Crystal  Symmetry  Case  Method  Result
pristine GaN(10-10)  -  surface N atom (bonded to 3 Ga, and to C of the adsorbate; level with the adsorbate-free surface's top heavy atom) beside intact adsorbed C2H4, 1.01 nm⁻² coverage  r²SCAN on r²SCAN+rVV10 geometries  initial-state Bader charge of N (no core hole) -1.42 e; atoms-in-molecules (AIM) charge on N with the core vacancy present and its charge counted -1.26 e
wurtzite AlN  P6_3mc, hexagonal  Ge–vacancy defect pair (Ge_{Al}–V_{N}), defect charge of -2  r2SCAN meta-GGA  Q_N (Bader, single atom at r = 2.0 Å from the defect centre) -2.19 e; Q_N (Bader, single atom at r = 2.3 Å from the defect centre) -2.27 e; Q_N (Bader, single atom at r = 2.6 Å from the defect centre) -2.33 e; Al Bader charge averaged over 3 atoms located 2.7 Å from the center of the defect 2.29 e; Q_Al (Bader, single atom at r = 2.9 Å from the defect centre) 2.42 e; Al Bader charge averaged over 3 atoms located 3.1 Å from the center of the defect 2.41 e